Calculations on DyNiSb in F-43m with WC yield a DOS within ~0.2 eV of E_F of 2.720 states/eV per atom, a Fermi velocity averaged over the Fermi surface of 0.409 10⁵ m/s, a spin polarisation of the electronic states near the Fermi level of -95.40 % and a largest on-site spin moment of 4.790 Bohr magnetons. With r2SCAN, we obtain for RuFe2AlC in P4/mmm a DOS within ~0.2 eV of E_F of 0.641 states/eV per atom, a spin polarisation of the electronic states near the Fermi level of -23.80 % and a largest on-site spin moment of 2.174 Bohr magnetons. Calculations on IrAl2 in Fm-3m (+1% uniaxial strain along [111]) with WC yield a DOS within ~0.2 eV of E_F of 0.418 states/eV per atom and a Fermi velocity averaged over the Fermi surface of 8.464 10⁵ m/s. With rev-vdW-DF2, we obtain for SnTe2 in R-3m a DOS within ~0.2 eV of E_F of 0.761 states/eV per atom, a Fermi velocity averaged over the Fermi surface of 5.426 10⁵ m/s, an elastic stiffness constant C11 of 51.35 GPa, an elastic stiffness constant C12 of 33.60 GPa, an elastic stiffness constant C13 of 31.66 GPa and an elastic stiffness constant C33 of 73.16 GPa. Calculations on Ru7Ga3 in C2/m with r2SCAN yield a DOS within ~0.2 eV of E_F of 0.759 states/eV per atom. Calculations on Cr2Mo5 in C2/m with PBEsol yield a DOS within ~0.2 eV of E_F of 0.685 states/eV per atom, a Hill shear modulus of 116.9 GPa, an E_VRH of 307.2 GPa, a VRH Poisson's ratio of 0.314, a polycrystalline longitudinal sound velocity of 6.650 km/s and a speed of sound (shear waves, polycrystal) of 3.464 km/s. With LDA, we obtain for Al2Au2Sn in P3m1 a DOS within ~0.2 eV of E_F of 0.373 states/eV per atom. With r²SCAN-L, we obtain for PbTe2 in I4/mcm a DOS within ~0.2 eV of E_F of 0.065 states/eV per atom. Calculations on SnSiTe3 in P-31m (-0.75% biaxial strain in the (0001) plane) with optB88-vdW yield a DOS within ~0.2 eV of E_F of 0.412 states/eV per atom. Calculations on Sc2Ag2Cu2CdIn in P-4m2 with PBEsol yield a DOS within ~0.2 eV of E_F of 0.516 states/eV per atom, a Hill shear modulus of 35.12 GPa, an E_VRH of 94.67 GPa, an elastic stiffness constant C11 of 172.1 GPa, an elastic stiffness constant C12 of 43.42 GPa and an elastic stiffness constant C13 of 94.74 GPa. With MS2, we obtain for Ca2Ir3As4 in P4mm (uniaxial strain ∥ [001]: +0.75%) (remark: doubtful) a DOS within ~0.2 eV of E_F of 0.393 states/eV per atom. With r²SCAN+rVV10, we obtain for VNi2Al in P4/mmm a DOS within ~0.2 eV of E_F of 0.879 states/eV per atom and a Fermi velocity averaged over the Fermi surface of 3.314 10⁵ m/s. Calculations on Fe3AlB4 in Pmmm with r2SCAN yield a DOS within ~0.2 eV of E_F of 0.259 states/eV per atom, a spin polarisation of the electronic states near the Fermi level of -12.64 % and a largest on-site spin moment of 1.532 Bohr magnetons. With PBEsol, we obtain for MoNi7 in P-6m2 a DOS within ~0.2 eV of E_F of 1.153 states/eV per atom. Calculations on Ti2TaCu6 in P6/mmm (at a pressure of 4.5 GPa) with SCAN+rVV10 yield a DOS within ~0.2 eV of E_F of 0.423 states/eV per atom. With TPSS, we obtain for RuIrNi2Al4 in Pmm2 ((001) plane strained biaxially by +1.5%) (remark: doubtful: the k-mesh, or the interpolation on it, may be too coarse) a DOS within ~0.2 eV of E_F of 0.429 states/eV per atom. With PBEsol, we obtain for ScPt2Ga in P4/mmm a DOS within ~0.2 eV of E_F of 0.358 states/eV per atom, a Hill shear modulus of 50.97 GPa, an E_VRH of 139.1 GPa, an elastic stiffness constant C11 of 211.2 GPa, an elastic stiffness constant C12 of 168.0 GPa and an elastic stiffness constant C13 of 112.0 GPa. Calculations on NaAu3MnTe4 in P-43m with PBEsol (remark: doubtful) yield a DOS within ~0.2 eV of E_F of 0.354 states/eV per atom. With HSE06, we obtain for Sc4NiPd2Zn in R-3m a DOS within ~0.2 eV of E_F of 0.554 states/eV per atom, a Hill shear modulus of 29.30 GPa, an E_VRH of 80.41 GPa, an elastic stiffness constant C11 of 154.1 GPa, an elastic stiffness constant C12 of 84.80 GPa and an elastic stiffness constant C13 of 76.07 GPa. Calculations on MnFeNi4Ga2 in P4/mmm (+3% uniaxial strain along [001], other dimensions held) with AM05 (remark: doubtful: the result may owe much to the strain of another method's geometry) yield a DOS within ~0.2 eV of E_F of 0.877 states/eV per atom. Calculations on InMnAu2 in Fm-3m (on the lattice of MgMnAu2) with r2SCAN yield a DOS within ~0.2 eV of E_F of 0.352 states/eV per atom, a Fermi velocity averaged over the Fermi surface of 9.667 10⁵ m/s, a spin polarisation of the electronic states near the Fermi level of -30.57 % and a largest on-site spin moment of 4.087 Bohr magnetons. With PBEsol, we obtain for NiPtIn3 in P2/m a DOS within ~0.2 eV of E_F of 0.285 states/eV per atom. With r2SCAN, we obtain for Cu2Sn2P3Sb in C2 a DOS within ~0.2 eV of E_F of 0.426 states/eV per atom. With PBEsol, we obtain for PbMoF6 in I4/m a DOS within ~0.2 eV of E_F of 0.982 states/eV per atom, a spin polarisation of the electronic states near the Fermi level of 100 %, a largest on-site spin moment of 1.677 Bohr magnetons and an E − E(R-3m) of -24.82 meV atom⁻¹. Calculations on La2FeCuGe2 in P-6m2 with PBEsol yield a DOS within ~0.2 eV of E_F of 0.717 states/eV per atom, a spin polarisation of the electronic states near the Fermi level of -54.20 % and a largest on-site spin moment of 2.235 Bohr magnetons. With PBEsol, we obtain for TaCo4Al3 in P4/mmm a DOS within ~0.2 eV of E_F of 0.434 states/eV per atom. Calculations on V3Pd in Pm-3m with LAK yield a DOS within ~0.2 eV of E_F of 1.558 states/eV per atom and a Fermi velocity averaged over the Fermi surface of 2.711 10⁵ m/s. With PBEsol, we obtain for GaBSb2 in R3m a DOS within ~0.2 eV of E_F of 0.099 states/eV per atom, a Hill shear modulus of 40.94 GPa, an E_VRH of 102.4 GPa, an elastic stiffness constant C11 of 120.5 GPa, an elastic stiffness constant C12 of 38.39 GPa and an elastic stiffness constant C13 of 35.30 GPa. With r2SCAN, we obtain for Sr2HfNiO6 in P4/mmm (-2.25% equibiaxial strain in (110), other strain components zero) (remark: doubtful: the average over energy may be far from the value at the Fermi level itself, and can even change the other way) a DOS within ~0.2 eV of E_F of 0.407 states/eV per atom. Calculations on Ca2CrO4 in I4/mmm with r2SCAN yield a DOS within ~0.2 eV of E_F of 0.354 states/eV per atom, a spin polarisation of the electronic states near the Fermi level of 100 % and a largest on-site spin moment of 1.942 Bohr magnetons. With PBEsol+D3(BJ), we obtain for AgBi2PSe2 in I-4m2 a DOS within ~0.2 eV of E_F of 0.301 states/eV per atom. With SOGGA11, we obtain for CaFe2Si2 in I4/mmm a DOS within ~0.2 eV of E_F of 0.996 states/eV per atom, a spin polarisation of the electronic states near the Fermi level of -36.56 %, a largest on-site spin moment of 0.576 Bohr magnetons, a magnetocrystalline anisotropy energy (positive for an easy axis) of -0.003 meV atom⁻¹, a magnetocrystalline anisotropy energy per unit volume (positive values favor an easy axis) of -0.030 MJ/m³ and an orbital magnetic moment of the most magnetic element of 0.015 Bohr magnetons.